Calculated properties

Within r2SCAN meta-GGA, Mg₂SeTe (R3m, rhombohedral) is found to have a lattice constant a of 4.379 Å, a lattice constant c of 21.52 Å, a density of 3.557 g/cm³, a mean distance to the nearest neighbour of 2.631 Å, a shortest distance from Te to its first shell of neighbours of 2.744 Å and a longest distance from Te to its first shell of neighbours of 2.791 Å.
Within HSE06 hybrid DFT, Cs₂SnHgBr₆ (R-3, rhombohedral) (+1.2% biaxial strain in the (0001) plane) is found to have a lattice constant a of 8.213 Å, a lattice constant c of 19.43 Å, a density of 4.673 g/cm³, a mean distance to the nearest neighbour of 3.044 Å, a shortest distance from Cs to its first shell of neighbours of 3.831 Å and a longest distance from Cs to its first shell of neighbours of 4.383 Å.
Ga3Al2PSb4 (R3m) was studied in r2SCAN meta-GGA, where its lattice constant a equals 4.260 Å, its lattice constant c equals 52.23 Å, its density equals 4.740 g/cm³ and its mean distance to the nearest neighbour equals 2.569 Å.
Within r2SCAN meta-GGA, CuAu-ordered GaAlN₂ (at 3 GPa) is found to have a lattice constant a of 3.126 Å, a lattice constant c of 4.403 Å, a density of 4.814 g/cm³, a mean distance to the nearest neighbour of 1.897 Å, a shortest distance from Al to its first shell of neighbours of 1.882 Å and a longest distance from Al to its first shell of neighbours of 1.882 Å.
As measured, K3GeSe3 (phase not stated) has a density of 3.23 g/cm³ (single crystal, directly measured). K₃GeSe₃ (C2/m, monoclinic) was studied in r2SCAN meta-GGA, where its lattice constant a equals 9.085 Å, its lattice constant b equals 12.90 Å, its lattice constant c equals 8.475 Å, its density equals 3.194 g/cm³, its mean distance to the nearest neighbour equals 2.777 Å and its β of the conventional cell equals 116.7 °.
Within DFT (PBEsol), ScSbSe (I4/mmm, tetragonal) is found to have a lattice constant a of 3.996 Å, a lattice constant c of 16.82 Å, a density of 6.074 g/cm³ and a mean distance to the nearest neighbour of 2.746 Å.
Within DFT (PBEsol), Y₂AgAuTe (Amm2, orthorhombic) (remark: doubtful) is found to have a lattice constant a of 7.188 Å and a lattice constant c of 7.837 Å.
InAl3N3P (P3m1) was studied in r2SCAN meta-GGA, where its lattice constant a equals 3.380 Å, its lattice constant c equals 11.24 Å, its density equals 4.015 g/cm³ and its mean distance to the nearest neighbour equals 1.985 Å.
NaLiGa2S4 (I-4) was studied in r2SCAN meta-GGA, where its lattice constant a equals 5.972 Å, its lattice constant c equals 9.709 Å, its density equals 2.855 g/cm³ and its mean distance to the nearest neighbour equals 2.360 Å.
InAl3P3Bi (P3m1) (at 3 GPa) was studied in r2SCAN meta-GGA, where its lattice constant a equals 4.026 Å, its lattice constant c equals 13.35 Å, its density equals 4.411 g/cm³, its mean distance to the nearest neighbour equals 2.416 Å, its shortest distance from Bi to its first shell of neighbours equals 2.599 Å and its longest distance from Bi to its first shell of neighbours equals 2.682 Å.
ZrSc₂Pt₃Pd₃In₃ (Imm2, orthorhombic) was studied in r2SCAN meta-GGA, where its lattice constant a equals 4.638 Å, its lattice constant b equals 13.92 Å, its lattice constant c equals 6.552 Å, its density equals 11.23 g/cm³, its mean distance to the nearest neighbour equals 2.823 Å and its shortest distance from Pt to its first shell of neighbours equals 2.813 Å.
Within r2SCAN meta-GGA, InAl2GaAsBi3 (Pm) (at 3 GPa) is found to have a lattice constant a of 7.557 Å, a lattice constant b of 4.346 Å, a lattice constant c of 7.586 Å, a density of 6.643 g/cm³, a mean distance to the nearest neighbour of 2.593 Å and a shortest distance from As to its first shell of neighbours of 2.484 Å.
Y₂TeSe₃ (P-4m2, tetragonal) was studied in DFT (PBEsol), where its lattice constant a equals 4.126 Å, its lattice constant c equals 8.334 Å, its density equals 6.347 g/cm³ and its mean distance to the nearest neighbour equals 2.900 Å.
Within HSE06 hybrid DFT, Cd₃ZnSe₃Te (Pm, monoclinic) is found to have a lattice constant a of 7.092 Å, a lattice constant b of 4.348 Å, a lattice constant c of 7.515 Å, a density of 5.497 g/cm³, a mean distance to the nearest neighbour of 2.590 Å and a β of the conventional cell of 90.28 °.
Y₃AsTe₂ (P-3m1, trigonal) (+0.75% biaxial strain in the (0001) plane) was studied in r2SCAN meta-GGA, where its lattice constant a equals 4.279 Å, its lattice constant c equals 10.58 Å, its density equals 5.910 g/cm³, its mean distance to the nearest neighbour equals 2.981 Å, its shortest distance from As to its first shell of neighbours equals 2.885 Å and its longest distance from As to its first shell of neighbours equals 2.885 Å.
Within r2SCAN meta-GGA, Co₂Fe₃ (C2/m, monoclinic) (-1.2% biaxial strain in the (001) plane) is found to have a lattice constant a of 11.55 Å, a lattice constant b of 3.959 Å, a lattice constant c of 2.478 Å, a density of 8.442 g/cm³, a mean distance to the nearest neighbour of 2.419 Å and a shortest distance from Fe to its first shell of neighbours of 2.416 Å.